HfO2 (polar orthorhombic Pca2₁) doped with Y on 6.25% of the cation sublattice and charge-balanced by vacancies on 1.56% of O sites, one Hf30Y2O63 quasi-random supercell as a single-domain (111) film, equibiaxial strain of +2%, Voigt axes set with 1 on the long axis and 3 on the polarization vector counted from the fluorite structure / r²SCAN+rVV10 / clamped-ion piezoelectric coefficient e33: 0.55 C/m² / internal-strain part of the piezoelectric stress constant e33: -1.93 C/m² / clamped-ion elastic stiffness C33: 426 GPa
a-In-Ga-Zn-O (In:Ga:Zn = 2:1:1) containing an H_i defect, sample #8 (171 atoms), Fermi level at the CBM, relative to ½H2 / r2SCAN (remark: a learned potential made the glass; not checked against measurements) / ΔEf of the most stable configuration among the sites, q = +1: -1.58 eV / formation energy at the energetically preferred site for net charge -1, taking only the hydride form for the -1 state: 0.98 eV
the aqueous cleavage of the Si-N bond of Si(NH2)2F-N(SiH3)2 (a cluster model of silicon nitride) by water (helped by H3PO4), 3 further explicit waters, etchant at 1 mol/L, associative path / ωB97M-V/SMD//B3LYP-D4 (remark: this method missed its lab check) / reactant complex (RC) electronic energy relative to infinitely separated reactants: -56.5 kJ/mol / electronic energy of the Si–O bond-forming first transition state with respect to the separated reactants: -44.2 kJ/mol / ΔEel (separated reactants → INT1 adduct): -80.3 kJ/mol / second-step (H transfer) transition-state electronic energy relative to the reactants at infinite separation: -73.6 kJ/mol / electronic energy of the addition intermediate Int2 relative to the separated-reactant asymptote: -89.9 kJ/mol / electronic energy change from the separated reactants to transition state 3 (hydrogen transfer): -88.4 kJ/mol
N on O's site in amorphous InGaZnO4, at an O site originally bonded to Ga at 1.85 Å, Zn at 2.05 Å, In at 2.16 Å, In at 2.55 Å / HSE06 (remark: a learned potential made the glass; not checked against measurements, and a related check on crystals missed; a single hole may be bound too weakly; one site in one model) / E_CBM - E(1+/0): 0.85 eV / E_CBM - E(0/1-): 0.81 eV / E(1+/0) - E_VBM: 1.54 eV / E(0/1-) - E_VBM: 1.57 eV
Gd-doped wurtzite AlN with Gd on 33.3% of cation sites, film orientation (0001), -3% biaxial strain, Al32Gd16N48 simulation cell, one quasi-random structure / LDA (remark: not checked against measurements) / κ⊥ (static, perpendicular to c, fixed strain): 11.61 / static dielectric constant parallel to c at constant strain, ε∥^S: 12.92
hydroxylated monoclinic ZrO2(-111), with 4.5 bridging OH per nm², C atom (in C7H12NOZr; bonded to 3 H and N; one of 2 alike) of the adsorbed product of the step O-Zr(C5H5)(NMe2)2* + H2O → O-Zr(C5H5)(NMe2)(OH)* + HNMe2 (earlier: ZrCp(NMe2)3 binds at O-H and loses NMe2 as HNMe2), coverage 0.75 per nm² / PBEsol ΔSCF on r²SCAN+rVV10 geometries (remark: its lab check passed, but had no case like this; the product may have lower forms) / EB(C 1s) (adsorbate-free surface E_vac = 0, calibrated to one experimental line): 289.97 eV
La,Y-codoped polar orthorhombic (Pca2_1) HfO2 with La on 6.25% and Y on 6.25% of the cation sites and compensating vacancies on 3.12% of the O sites, zero stress, one Hf28La2Y2O62 SQS supercell, coherent switching path through the t-phase / LDA (remark: the same calculation in r2SCAN+rVV10 missed its lab check; includes an atom's hop to another site; the tetragonal structure is distorted; real films switch at far lower fields) / theoretical intrinsic coercivity from the steepest slope of the polarization-reversal path, forward: 9.1 MV/cm / ideal coercive field from the steepest point of the switching energy profile, backward: 12.0 MV/cm
In–As bond scission in InCl2(H2O)-AsH2, a molecular model of InAs, via acidic hydrolysis with H3O⁺ in water, 3 more waters included explicitly, 1 mol dm⁻³ etchant, proceeds by hydrolysis / PBE0-D3(BJ)/SMD//B3LYP-D4 (remark: this method missed its lab check; includes the metal's uptake of water; the metal may hold too few waters) / ΔG of the reactant complex vs. separated reactants (25 °C): 23.8 kJ/mol / Gibbs free energy of the first transition state (H transfer) relative to the separated reactants at 25 °C: 64.3 kJ/mol / ΔG(intermediate) vs. separated reactants (bond intact, no new ligand on the metal except H2O, 25 °C): 30.2 kJ/mol / relative Gibbs energy of the post-reaction complex (25 °C, separated reactants as zero): 38.1 kJ/mol
hydroxylated α-Al2O3(0001), with 15.3 bridging OH per nm², surface O atom (bonded to 2 Al, and to Ru of the adsorbate; accepting an H bond from O; 0.1 Å below the adsorbate-free surface's top heavy atom) beside the adsorbed product of the step O-H* + Ru(EtCp)2 → O-Ru(EtCp)* + EtCpH, coverage 0.73 per nm² / r²SCAN ΔSCF on r²SCAN+rVV10 geometries (remark: its lab check passed, but had no case like this; the product may have lower forms) / EB(O 1s) (adsorbate-free surface E_vac = 0, calibrated to one experimental line): 532.90 eV / O 1s CLS relative to the substrate component: -1.34 eV / initial-state part of BE(O 1s) − BE(substrate O 1s): -1.04 eV / final-state relaxation term in BE(O 1s) − BE(substrate O 1s): -0.30 eV
clean (110) facet of W, reaction [C5H14NSi]* + Ta(NMe2)5 → NMe2* + [C5H14NSi]Ta(NMe2)4* (Ta(NMe2)5 = pentakis(dimethylamido)tantalum) at a full inhibitor layer of (dimethylamino)trimethylsilane (bound by SiMe3(NMe2) → SiC5H14N* + ½ H2; 2.0 per nm²), A = 1.48 nm² per cell / r²SCAN+rVV10 (remark: not checked against measurements; from a constrained structure, not a true saddle) / apparent barrier (transition state vs. separated reactants): 3.92 eV / activation energy Ea referenced to the adsorbed state: 4.55 eV
lone potassium atom on a free-standing one-layer 1T-HfSe2 membrane with two Se vacancies, one in each face and as near each other as possible / RPBE on r²SCAN+rVV10 geometries (remark: the same calculation in r2SCAN+rVV10 missed its lab check; the empty opening is metastable) / binding energy at the most stable site, relative to the free atom (positive = bound): 1.94 eV / saddle-point energy for passing through, measured from the free-atom limit: 0.43 eV / lowest-energy-site energy with respect to an adatom on the pristine monolayer: 0.24 eV / saddle-point energy for permeation through the sheet, relative to an adatom on the pristine sheet: 2.62 eV
GeCl4 on fluorinated monoclinic HfO2(-111) with 18.3 F/nm², molecular adsorption, coverage 0.76 nm⁻² / ωB97M-V//r²SCAN+rVV10 (remark: not checked against measurements; the surface is metastable, as it has a lower form) / Ead (negative values indicate attraction to the surface): -0.53 eV
gas-phase dissociative electron attachment e⁻ + AlH(OMe)2 → Al(OMe)2 + H⁻ / B2GP-PLYP-D3(BJ)//ωB97X-D3(BJ) (remark: not checked against measurements) / minimum energy thermochemically required for the reaction at 0 K: 3.08 eV
Ga-Zn-O in the amorphous phase (Ga:Zn at. ratio 1:1), Ga atom (neighbours O at 1.81, 1.81, 1.85 and 1.91 Å; nearest metal Ga at 2.96 Å; 4.61 Å from the defect) at an O vacancy (charge +1; the missing O was bonded to 1 Ga and 2 Zn; nearest metals Ga at 1.6 Å, Zn at 1.6 Å, Zn at 2.5 Å, Ga at 3.3 Å and Ga at 3.3 Å) / LAK on r²SCAN geometries (remark: not checked against measurements; a learned potential made the glass; the isotropic part lacks core polarization; this form is never the stable one in HSE06) / ⁶⁹Ga Fermi-contact hyperfine constant: 49.0 MHz / ⁶⁹Ga hyperfine tensor eigenvalue closest to zero: 44.7 MHz / ⁶⁹Ga hyperfine principal value (intermediate in magnitude): 45.0 MHz / largest-magnitude ⁶⁹Ga A-tensor principal component: 57.4 MHz
amorphous Si3N4 with NH2 and NH surface densities of 4.3 and 4.3 nm⁻², respectively, Si atom (bonded to 3 Cl and Si) of intact adsorbed Si2Cl6, surface coverage 0.86 nm⁻² / r²SCAN ΔSCF on r²SCAN+rVV10 geometries (remark: its lab check passed, but had no case like this; one small patch, and a learned potential made the glass; the surface is metastable, as it has a lower form) / EB(Si 2p3/2) (adsorbate-free surface E_vac = 0, calibrated to one experimental line): 106.65 eV / Si 2p3/2 CLS relative to the substrate component: 1.41 eV / initial-state part of BE(Si 2p3/2) − BE(substrate Si 2p3/2): 1.49 eV / final-state relaxation term in BE(Si 2p3/2) − BE(substrate Si 2p3/2): -0.08 eV
alpha-quartz SiO2, defect pair of Sn at the Si position and H at an interstitial site, charge +1, C1 symmetry, atom: the defect's H, with 1 O as neighbours / r2SCAN / H···O distance to the nearest acceptor that the O–H bond points toward: 2.01 Å / R(O···O) to the nearest acceptor faced by the O–H group: 3 Å / O-H···O angle to the nearest acceptor that the O-H bond points toward: 179 deg